Tl2CeBr6 (space group #148) by HSE06 → theoretical least direct gap 2.38 eV, theoretical band gap with spin-orbit coupling 2.24 eV, theoretical least direct gap with spin-orbit coupling 2.25 eV
Co2FeSi (space group P4/mmm) by r2SCAN → permittivity at 633 nm (ε1) 15, permittivity at 633 nm (ε2) 22
RuAuZn2 (space group #123) by r2SCAN (remark: metallic, and in good metals electrons carry most of the heat) → electronic thermal conductivity by Wiedemann Franz at 300 K 120 W/(m K), bulk over shear modulus 2.30, longitudinal sound speed 4.72 km/s, transverse sound speed 2.48 km/s, mean sound speed 2.77 km/s, Debye temperature 340 K, minimum lattice thermal conductivity 0.92 W/(m K)
Ba2LaTeO6 (space group #12) by r2SCAN → site moments (Te) 0.08 μB